compound, symmetry, case, functional, remark, result
InGaZnO4, No. 10, "oxygen–indium divacancy (VO–VIn), cation-ordered, In site with 6 O neighbours (mean 2.19 Å) and O site with 3 In + 1 Zn neighbours (mean 2.12 Å), moment 2 μB in charge state +1 and 1 μB in charge state 0", DD-r2SCAN + one-dimensional multiphonon theory with HSE06 coupling, "one charge is never the lowest (negative U); from an extrapolated curve; other routes probably dominate; such values missed their lab check badly, and real capture can be far faster", direct multiphonon capture cross-section at 300 K (electron capture at charge +1) 2.7e-20 cm²
4H-SiC, No. 186, "substitutional molybdenum on the silicon site (MoSi), at the k site of Si, total magnetic moment 1 μ_B for q = +1 and 2 μ_B for q = 0", r2SCAN + one-dimensional multiphonon theory with HSE06 coupling, "from an extrapolated curve; other routes probably dominate; such values missed their lab check badly, and real capture can be far faster", direct multiphonon capture cross-section at 300 K (hole capture at charge 0) 5.8e-18 cm²
GaN, -, "substitutional zinc on the gallium site (ZnGa), N↑ − N↓ equivalent to 1 μB at q = 0 and 0 μB at q = -1", DD-r2SCAN + one-dimensional multiphonon theory with HSE06 coupling, "from an extrapolated curve; near or past the s-wave limit, so it only shows fast capture; such values missed their lab check badly, and real capture can be far faster", direct multiphonon capture cross-section at 300 K (hole capture at charge -1) 2.1e-12 cm²
β-Ga2O3, C2/m, "vacancy of O next to a vacancy of O, on the O site with 3 Ga neighbours at a mean 1.91 Å and the O site with 3 Ga neighbours at a mean 1.87 Å, net spin 1 μB at charge +3 and 0 μB at charge +2, in a metastable form at charge +3", DD-r2SCAN + one-dimensional multiphonon theory with HSE06 coupling, "one charge is never the lowest (negative U); the pair isn't bound at some charges; the host also self-traps holes; the repulsion is overstated; such values missed their lab check badly, and real capture can be far faster", direct multiphonon capture cross-section at 300 K (hole capture at charge +2) 3.5e-24 cm²
monoclinic HfO2, -, "substitutional lutetium on the hafnium site (LuHf), N↑ − N↓ equivalent to 1 μB at q = 0 and 0 μB at q = -1", DD-r2SCAN + one-dimensional multiphonon theory with HSE06 coupling, "the same atoms are lower as another defect; the host also self-traps holes; from an extrapolated curve; near or past the s-wave limit, so it only shows fast capture; such values missed their lab check badly, and real capture can be far faster", direct multiphonon capture cross-section at 300 K (hole capture at charge -1) 3e-12 cm²
AlN, -, "vacant nitrogen site (VN), N↑ − N↓ equivalent to 0 μB at q = +1 and 1 μB at q = 0", r2SCAN + one-dimensional multiphonon theory with HSE06 coupling, "from an extrapolated curve; other routes probably dominate; such values missed their lab check badly, and real capture can be far faster", direct multiphonon capture cross-section at 300 K (electron capture at charge +1) 1.5e-15 cm²
beta-Si3N4, No. 176, "interstitial carbon atom (C_{i}), total magnetic moment 1 μB for q = -3 and 0 μB for q = -4, metastable configuration at q = -3", HSE06 + one-dimensional multiphonon theory, "one charge is never the lowest (negative U); the same atoms are lower as another defect; an unsure charge correction; from an extrapolated curve; other routes probably dominate; such values missed their lab check badly, and real capture can be far faster", direct multiphonon capture cross-section at 300 K (hole capture at charge -4) 1.6e-22 cm²; direct multiphonon capture cross-section at 150 K (hole capture at charge -4) 1.8e-22 cm²; direct multiphonon capture cross-section at 450 K (hole capture at charge -4) 3.6e-22 cm²; direct multiphonon capture coefficient at 300 K (hole capture at charge -4) 1.8e-15 cm³/s; activation energy of the capture cross-section near 300 K (hole capture at charge -4) 0.03 eV
α-quartz SiO2, No. 154, "vacancy–arsenic defect pair (VO–AsSi), total magnetic moment 0 μB for q = +1 and 1 μB for q = 0, metastable configuration at q = 0", HISS + one-dimensional multiphonon theory with HSE06 coupling, "one vibration describes it poorly; from an extrapolated curve; near or past the s-wave limit, so it only shows fast capture; such values missed their lab check badly, and real capture can be far faster", direct multiphonon capture cross-section at 300 K (electron capture at charge +1) 2.3e-14 cm²